PBEsol run on BaCu₃Ni₂ (Cmcm), neutral Ba vacancy, simulation box of 24 atoms (remark: doubtful: the average over energy may be far from the value at the Fermi level itself, and can even change the other way) finished: electronic DOS in a window of about ±0.4 eV centered on the Fermi energy = 0.819 states/eV per atom
r²SCAN run on W4CoCuAl10 (P4/mmm), Mo substituting for W (next to 8 Al and 4 Co), 25% Mo finished: electronic DOS in a window of about ±0.4 eV centered on the Fermi energy = 0.256 states/eV per atom, spin polarization around the Fermi energy = -45.82 %, total spin moment per cell = 1.929 μ_B, highest spin magnetic moment among all atomic sites = 1.756 μ_B
r2SCAN+SOC run on Sc4Cu2GaAl (R-3m) finished: electronic DOS in a window of about ±0.4 eV centered on the Fermi energy = 0.630 states/eV per atom
SG4 run on ordered Sn₀.₃₇₅Ge₀.₃₇₅Si₀.₂₅ (Pm), In incorporated on the Sn sublattice (next to 3 Ge and 1 Sn), on 1 of 12 sublattice sites finished: electronic DOS in a window of about ±0.4 eV centered on the Fermi energy = 0.144 states/eV per atom
rev-vdW-DF2 run on B20 PtAl (P213), Au substituting for Pt, 1 in 32 finished: electronic DOS in a window of about ±0.4 eV centered on the Fermi energy = 0.163 states/eV per atom
r2SCAN+SOC run on Au₄Ga₃InSr₂ (P4̄m2) finished: electronic DOS in a window of about ±0.4 eV centered on the Fermi energy = 0.416 states/eV per atom
SG4 run on Ti10Ga6N (P-31m) finished: electronic DOS in a window of about ±0.4 eV centered on the Fermi energy = 0.921 states/eV per atom
TM run on PSU (P4/nmm), neutral O at an interstitial site, simulation box of 24 atoms finished: electronic DOS in a window of about ±0.4 eV centered on the Fermi energy = 1.129 states/eV per atom, spin polarization around the Fermi energy = 67.64 %, total spin moment per cell = 17.56 μ_B, highest spin magnetic moment among all atomic sites = 2.223 μ_B
r²SCAN run on Cd₃Ga₅Mg (Fmm2) finished: electronic DOS in a window of about ±0.4 eV centered on the Fermi energy = 0.366 states/eV per atom, maximum phonon frequency at Γ (simulation cell) = 199.8 cm^-1, mixing energy relative to MgCd₈ and MgGa₈ in the I4/mmm structure = 28.64 meV/atom
BEEF-vdW run on Cu₃NiSi₂Sr₂ (P3m1), neutral Si antisite on the Cu site (site 1 of 3), simulation box of 32 atoms finished: electronic DOS in a window of about ±0.4 eV centered on the Fermi energy = 0.419 states/eV per atom
LDA run on NTiZr (Pmmn) finished: electronic DOS in a window of about ±0.4 eV centered on the Fermi energy = 0.714 states/eV per atom
HSE06 run on VPt4 (C2/m) finished: electronic DOS in a window of about ±0.4 eV centered on the Fermi energy = 0.814 states/eV per atom